| formula | space group | system | method | remark | result |
|---|---|---|---|---|---|
| rock-salt magnesium monoxide | - | Se_{O} defect | r2SCAN | - | distance between Se and its nearest neighbor O in the +4 charge state 1.79 angstrom; displacement of Se from the lattice site in charge state +4 1.52 angstrom |
| gas-phase dissociation Zn(NEtMe) → Zn + NEtMe | - | - | ωB97M-V//ωB97X-D3(BJ) | not checked against measurements | energy required to break the bond at T = 0 K 0.34 eV |
| amorphous In-Ga-Zn oxide (In:Ga:Zn = 4:2:3) | - | O atom (bonded to 1 In and 2 Ga; 2.94 Å from the defect) at an O vacancy holding one H (charge -1; as H on metal; the missing O was bonded to 2 In and 2 Zn; nearest metals In at 2.1 Å, Zn at 2.2 Å, Zn at 2.3 Å, In at 2.4 Å and In at 2.8 Å) | r2SCAN | not checked against measurements; a learned potential made the glass; it may ionize in a larger cell; metals trap two of the electrons, and in HSE06 such forms are almost never as stable as charge +1; without the cell's charged background, about 0.2 eV higher per unit of positive charge; with the core hole its sign may differ | O 1s binding energy shift without final-state effects, relative to the O average in the defect-free film 0.36 eV; initial-state ΔBE(O 1s) vs. the same atom without the defect -0.01 eV |
| clean W(110) surface | - | reaction [C4H4S]* + Mo(CO)6 → [C4H4S]Mo(CO)5* + CO at a full inhibitor layer of thiophene (bound by thiophene → C4H4S*; 2.7 per nm²), lateral cell area 1.48 nm², under 10 Pa of gas | transition-state theory on rev-vdW-DF2//r²SCAN+rVV10 | not checked against measurements; from a constrained structure, not a true saddle; other bonds change too; the top may be a constrained point on the way into the layer; with estimated vibrations | log10 of the net turnover frequency in s⁻¹ at 150 °C, neglecting competing reactions -5.8; log10 of the net turnover frequency in s⁻¹ at 250 °C, neglecting competing reactions -5.1; log10 of the net turnover frequency in s⁻¹ at 350 °C, neglecting competing reactions -4.6 |
| gas-phase dissociative electron attachment e⁻ + Rh(allyl) → Rh⁻ + allyl | - | - | PBE0-D3(BJ)//ωB97X-D3(BJ) | not checked against measurements; an atom's spin-orbit lowering may be too small | thermodynamic energy threshold E_thr at 0 K 1.97 eV |
| the gas-phase dissociative electron attachment e⁻ + SiHI2 → SiHI + I⁻ | - | - | PBE0-D3(BJ)//ωB97X-D3(BJ) | not checked against measurements | thermodynamic energy threshold E_thr at 0 K -0.83 eV |
| an isolated pair of neutral Xe and Os atoms | - | lowest electronic state found, the interaction energy over the bare nuclei's repulsion | scalar-relativistic r²SCAN | not checked against measurements; lacks spin-orbit coupling, which matters here | screening function at an interatomic distance of 2 Å 0.000163; screening function at an interatomic distance of 2.2 Å 8.04e-05; screening function at an interatomic distance of 2.4 Å 3.81e-05; screening function at an interatomic distance of 2.6 Å 1.5e-05; screening function at an interatomic distance of 2.8 Å 4.26e-06; screening function at an interatomic distance of 3 Å -5.46e-07 |
| InGaZnO4 (amorphous, low density, 4.75 g/cm³) | - | O atom (bonded to 2 Ga and 1 Zn; 2.88 Å from the defect) at an O vacancy holding one H (charge +1; as H on metal; the missing O was bonded to 2 In and 1 Ga; nearest metals Ga at 1.9 Å, In at 2.4 Å, In at 2.9 Å, Zn at 3.3 Å and Zn at 4.0 Å) | r2SCAN | not checked against measurements; a learned potential made the glass; without the cell's charged background, about 0.2 eV higher per unit of positive charge; with the core hole its sign may differ | O 1s binding energy shift without final-state effects, relative to the O average in the defect-free film 0.54 eV; initial-state ΔBE(O 1s) vs. the same atom without the defect 0.12 eV |
| aqueous-phase scission of the silicon–tin bond in SiH3-SnH3 (a molecular model for SiGeSn) by the F⁻ ion | - | 3 additional explicit H₂O, etchant at 1 mol L⁻¹, associative reaction path | PBE0-D3(BJ)/SMD//B3LYP-D4 | this method missed its lab check | Gibbs free energy of association of the separated reactants into the reactant complex at 25 °C 30.6 kJ mol⁻¹; relative Gibbs energy of TS1 (Si-F formation, 25 °C, separated reactants taken as zero) 59.7 kJ mol⁻¹; Gibbs energy change from the separated reactants to the first intermediate (adduct) at 25 °C 33.2 kJ mol⁻¹; second-intermediate free energy referenced to the free reactants (bond broken, entering group bonded to the centre, 25 °C) 29.8 kJ mol⁻¹; Gibbs free energy of intermediate 3 (bond cleaved, new group on the central atom) relative to the separated reactants at 25 °C 29.7 kJ mol⁻¹; Gibbs free energy of the fourth transition state (H transfer) relative to the separated reactants at 25 °C 65.4 kJ mol⁻¹ |
| Langmuir–Hinshelwood step Ti(CH3)* + H* → Ti* + CH4* on Al-terminated Al3Ti(110) | - | - | rev-vdW-DF2 | this method missed its lab check; the saddle is only one stage's, and another may be higher; DFT didn't follow the whole path | energy barrier measured from the isolated adsorbed reactants 0.42 eV |
| the aqueous cleavage of the Si-O bond of Si(OSiH3)3-OH (a cluster model of SiO2) by HF with acetic acid | - | 3 further explicit waters, etchant at 1 mol/L, its parts already together, associative path | ωB97M-V/SMD//B3LYP-D4 | this method missed its lab check | activation free energy at 25 °C (largest rise from the reactants or any earlier minimum) 52.7 kJ mol⁻¹; base-10 logarithm of the per-bond Eyring rate in s⁻¹ at 25 °C and a pre-associated etchant concentration of 1 mol L⁻¹ 3.6 |
| α-Al2O3 | R-3c | Ni on Al's site | r2SCAN | this charge state isn't settled | distance between Ni and its nearest neighbor O in the -1 charge state 1.97 angstrom; displacement of Ni from the lattice site in charge state -1 0.03 angstrom; distance between Ni and its nearest neighbor O in the -2 charge state 1.95 angstrom; displacement of Ni from the lattice site in charge state -2 0.30 angstrom |
| amorphous 2:1:1 indium-gallium-zinc oxide | - | O atom (bonded to 2 In and 1 Ga; 2.75 Å from the defect) at an O vacancy holding one H (charge +1; as H on metal; the missing O was bonded to 2 Ga and 1 Zn; nearest metals Ga at 1.8 Å, Zn at 1.9 Å, Ga at 2.6 Å, Ga at 2.7 Å and Ga at 3.7 Å) | r2SCAN | not checked against measurements; a learned potential made the glass; without the cell's charged background, about 0.2 eV higher per unit of positive charge; with the core hole its sign may differ | O 1s binding energy shift without final-state effects, relative to the O average in the defect-free film -0.19 eV; initial-state ΔBE(O 1s) vs. the same atom without the defect 0.01 eV |
| Lu-doped polar orthorhombic ZrO2 (Pca2₁) with Lu on 6.25% of cation sites and charge-compensating vacancies on 1.56% of O sites | - | σ = 0, Zr30Lu2O63 SQS (one configuration), homogeneous P reversal through Pbcm, O anions traversing the metal planes | PBEsol | not checked against measurements | ferroelectric switching energy barrier 139.7 meV per formula unit; total energy change on polarization reversal with the dopant configuration frozen 2.0 meV per formula unit; P_s = ΔP/2 along the c axis 66.2 μC/cm2 |
| ScAl7N8 | #8 | Ta_{i} defect, alloy with an ordered atomic arrangement | r²SCAN with HSE06 band edges | a lower state may be missing; an unsure finite-size correction | E_ZPL (hole capture, initial charge +2) 2.84 eV; relaxation energy for hole capture in charge state +2 0.69 eV; mean phonon energy of the q → q + 1 hole-capture transition with q = +2 76 meV; Huang–Rhys factor S (lower bound, hole capture, q = +2) 9.2; classical hole capture barrier (q = +2) 1.65 eV; spectral width of the emission at T = 300 K (h⁺ capture, initial q = +2) 0.57 eV |
| porous organosilicate glass (SiCOH) with two methyl groups to three Si (modelled as Si27C18O45H54) | - | reaction Si-CH3 + H2 → Si-H + CH4 of one molecule with one Si-CH3 bond, at one 1.84 Å bond picked for a low transition state, with the attacked Si bonded to 3 O and 1 C, and the leaving C to 3 H and 1 Si at angles of 110°, 111° and 111° to the bond | rev-vdW-DF2 on r²SCAN+rVV10 geometries | not checked against measurements; the glass is a bond-switching model | pre-reactive complex energy relative to the separated reactants (free molecule and empty glass) -0.08 eV |